Simulation summary

LDA gives a 2D slab of MoS5SeW2 (remark: doubtful) an electron affinity (EA) of 4.4 eV.